DFT results

## CrTiWO6 in P42nm
r2SCAN+U and HSE06 results
maximum thickness-shear-mode (TSM) coupling coefficient k²: 0.1 %
maximum effective transverse piezoelectric coefficient e31,f: 0.15 C m⁻²
largest piezoelectric energy harvesting (PEH) figure of merit: 0.08 GPa

## copper gallium aluminum oxide CuGaAlO4 in No. 91
r2SCAN and HSE06 results
maximum thickness-shear-mode (TSM) coupling coefficient k²: 0.0 %
maximum effective transverse piezoelectric coefficient e31,f: 0.06 C m⁻²
largest piezoelectric energy harvesting (PEH) figure of merit: 0.04 GPa

## Sr2B5O9(OH)·H2O in No. 1
r²SCAN results
maximum thickness-shear-mode (TSM) coupling coefficient k²: 2.4 %
maximum effective transverse piezoelectric coefficient e31,f: 0.32 C m⁻²
largest piezoelectric energy harvesting (PEH) figure of merit: 1.6 GPa

## barium aluminum selenide BaAl4Se7 in No. 7
r2SCAN+rVV10 and r2SCAN results
maximum thickness-shear-mode (TSM) coupling coefficient k²: 5.3 %
maximum effective transverse piezoelectric coefficient e31,f: 0.49 C m⁻²
largest piezoelectric energy harvesting (PEH) figure of merit: 2.1 GPa

## RhSeF in P3m1
r2SCAN+rVV10 and r2SCAN results
maximum thickness-shear-mode (TSM) coupling coefficient k²: 1.2 %
maximum effective transverse piezoelectric coefficient e31,f: 0.47 C m⁻²
largest piezoelectric energy harvesting (PEH) figure of merit: 2.6 GPa

## half-Heusler TiPtSn
r²SCAN results
maximum thickness-shear-mode (TSM) coupling coefficient k²: 1.8 %
maximum effective transverse piezoelectric coefficient e31,f: 0.57 C m⁻²
largest piezoelectric energy harvesting (PEH) figure of merit: 1.5 GPa

## SnO (tin(II) oxide) in No. 31
r2SCAN+rVV10 and r2SCAN results
maximum thickness-shear-mode (TSM) coupling coefficient k²: 26.1 %
maximum effective transverse piezoelectric coefficient e31,f: 0.68 C m⁻²
largest piezoelectric energy harvesting (PEH) figure of merit: 4.0 GPa

## KMgBO3 in No. 198
r²SCAN results
maximum thickness-shear-mode (TSM) coupling coefficient k²: 0.5 %
maximum effective transverse piezoelectric coefficient e31,f: 0.10 C m⁻²
largest piezoelectric energy harvesting (PEH) figure of merit: 0.18 GPa

## WOBr4 (tungsten tetrabromide oxide) in No. 79
r2SCAN+rVV10 and r2SCAN results
maximum thickness-shear-mode (TSM) coupling coefficient k²: 7.1 %
maximum effective transverse piezoelectric coefficient e31,f: 0.31 C m⁻²
largest piezoelectric energy harvesting (PEH) figure of merit: 1.1 GPa

## CdSnAsP in No. 9
r2SCAN+rVV10 and r2SCAN results
maximum thickness-shear-mode (TSM) coupling coefficient k²: 0.2 %
maximum effective transverse piezoelectric coefficient e31,f: 0.13 C m⁻²
largest piezoelectric energy harvesting (PEH) figure of merit: 0.1 GPa

## CdSe (cadmium(II) selenide) in No. 160
r2SCAN+rVV10 and r2SCAN results
maximum thickness-shear-mode (TSM) coupling coefficient k²: 2.9 %
maximum effective transverse piezoelectric coefficient e31,f: 0.31 C m⁻²
largest piezoelectric energy harvesting (PEH) figure of merit: 1.1 GPa

## vanadium ruthenium arsenide VRuAs in No. 216
r²SCAN results
maximum thickness-shear-mode (TSM) coupling coefficient k²: 8.0 %
maximum effective transverse piezoelectric coefficient e31,f: 1.89 C m⁻²
largest piezoelectric energy harvesting (PEH) figure of merit: 8.7 GPa

## ordered CuTe0.5S1.5 in No. 9
r²SCAN results
maximum thickness-shear-mode (TSM) coupling coefficient k²: 5.3 %
maximum effective transverse piezoelectric coefficient e31,f: 0.48 C m⁻²
largest piezoelectric energy harvesting (PEH) figure of merit: 1.8 GPa

## Al2CS in No. 115
r²SCAN results
maximum thickness-shear-mode (TSM) coupling coefficient k²: 0.1 %
maximum effective transverse piezoelectric coefficient e31,f: 0.15 C m⁻²
largest piezoelectric energy harvesting (PEH) figure of merit: 0.23 GPa

## NH3 (azane) in No. 198
r2SCAN+rVV10 and r2SCAN results
maximum thickness-shear-mode (TSM) coupling coefficient k²: 10.5 %
maximum effective transverse piezoelectric coefficient e31,f: 0.18 C m⁻²
largest piezoelectric energy harvesting (PEH) figure of merit: 1.1 GPa

## Fe3Al2Si3O12 in No. 9
r2SCAN+U and HSE06 results
maximum thickness-shear-mode (TSM) coupling coefficient k²: 0.1 %
maximum effective transverse piezoelectric coefficient e31,f: 0.11 C m⁻²
largest piezoelectric energy harvesting (PEH) figure of merit: 0.1 GPa

## In4AsP3 in Amm2
r2SCAN+rVV10 and r2SCAN results
maximum thickness-shear-mode (TSM) coupling coefficient k²: 0.0 %
maximum effective transverse piezoelectric coefficient e31,f: 0.01 C m⁻²
largest piezoelectric energy harvesting (PEH) figure of merit: 0 GPa

## Tl3PO4 (trithallium phosphate) in No. 173
r²SCAN results
maximum thickness-shear-mode (TSM) coupling coefficient k²: 0.4 %
maximum effective transverse piezoelectric coefficient e31,f: 0.17 C m⁻²
largest piezoelectric energy harvesting (PEH) figure of merit: 0.25 GPa

## ZnMnCr4S8 in F-43m
r2SCAN and HSE06 results
maximum thickness-shear-mode (TSM) coupling coefficient k²: 0.1 %
maximum effective transverse piezoelectric coefficient e31,f: 0.07 C m⁻²
largest piezoelectric energy harvesting (PEH) figure of merit: 0.06 GPa

## Hf2(PO4)2(SO4) in No. 9
r²SCAN results
maximum thickness-shear-mode (TSM) coupling coefficient k²: 0.2 %
maximum effective transverse piezoelectric coefficient e31,f: 0.09 C m⁻²
largest piezoelectric energy harvesting (PEH) figure of merit: 0.13 GPa

## barium titanium phosphide Ba4TiP4 in No. 218
r2SCAN+rVV10 and r2SCAN results
maximum thickness-shear-mode (TSM) coupling coefficient k²: 0.6 %
maximum effective transverse piezoelectric coefficient e31,f: 0.17 C m⁻²
largest piezoelectric energy harvesting (PEH) figure of merit: 0.18 GPa

## hafnium ruthenium antimonide Hf2Ru3Sb2 in No. 160
r²SCAN results
maximum thickness-shear-mode (TSM) coupling coefficient k²: 0.3 %
maximum effective transverse piezoelectric coefficient e31,f: 0.43 C m⁻²
largest piezoelectric energy harvesting (PEH) figure of merit: 0.5 GPa

## AgZn3(CO3)4 in No. 5
r2SCAN and HSE06 results
maximum thickness-shear-mode (TSM) coupling coefficient k²: 1.1 %
maximum effective transverse piezoelectric coefficient e31,f: 0.35 C m⁻²
largest piezoelectric energy harvesting (PEH) figure of merit: 1.4 GPa

## Ag2SiSe3 in No. 9
r2SCAN+rVV10 and r2SCAN results
maximum thickness-shear-mode (TSM) coupling coefficient k²: 2.1 %
maximum effective transverse piezoelectric coefficient e31,f: 0.25 C m⁻²
largest piezoelectric energy harvesting (PEH) figure of merit: 0.71 GPa

## zirconium vanadium oxide ZrV3O9 in No. 9
r2SCAN+U and HSE06 results
maximum thickness-shear-mode (TSM) coupling coefficient k²: 0.6 %
maximum effective transverse piezoelectric coefficient e31,f: 0.25 C m⁻²
largest piezoelectric energy harvesting (PEH) figure of merit: 0.48 GPa

## FeCrTeO6 in No. 102
r2SCAN+U and HSE06 results
maximum thickness-shear-mode (TSM) coupling coefficient k²: 0.5 %
maximum effective transverse piezoelectric coefficient e31,f: 0.34 C m⁻²
largest piezoelectric energy harvesting (PEH) figure of merit: 1.0 GPa

## Bi3CoO7 in Ama2
r2SCAN+U results
maximum thickness-shear-mode (TSM) coupling coefficient k²: 2.0 %
maximum effective transverse piezoelectric coefficient e31,f: 0.60 C m⁻²
largest piezoelectric energy harvesting (PEH) figure of merit: 1.2 GPa

## BiNiB3O7 in No. 39
r2SCAN+U and HSE06 results
maximum thickness-shear-mode (TSM) coupling coefficient k²: 5.2 %
maximum effective transverse piezoelectric coefficient e31,f: 0.87 C m⁻²
largest piezoelectric energy harvesting (PEH) figure of merit: 7.2 GPa

## Al2SnO4 in Ama2
r²SCAN results
maximum thickness-shear-mode (TSM) coupling coefficient k²: 35.0 %
maximum effective transverse piezoelectric coefficient e31,f: 1.15 C m⁻²
largest piezoelectric energy harvesting (PEH) figure of merit: 15.1 GPa

## ZnBeTe2 in Pna21
r2SCAN+rVV10 and r2SCAN results
maximum thickness-shear-mode (TSM) coupling coefficient k²: 0.2 %
maximum effective transverse piezoelectric coefficient e31,f: 0.08 C m⁻²
largest piezoelectric energy harvesting (PEH) figure of merit: 0.08 GPa

## MgZnCo4S8 in F-43m
r²SCAN results
maximum thickness-shear-mode (TSM) coupling coefficient k²: 0.4 %
maximum effective transverse piezoelectric coefficient e31,f: 0.17 C m⁻²
largest piezoelectric energy harvesting (PEH) figure of merit: 0.26 GPa

## CaGe4O9 in No. 5
r²SCAN results
maximum thickness-shear-mode (TSM) coupling coefficient k²: 16.8 %
maximum effective transverse piezoelectric coefficient e31,f: 0.82 C m⁻²
largest piezoelectric energy harvesting (PEH) figure of merit: 5.9 GPa